[r2SCAN+U] Na2NiRhO4 (sodium nickel rhodium oxide) (P2/m, monoclinic): volume = 10.5 A^3/atom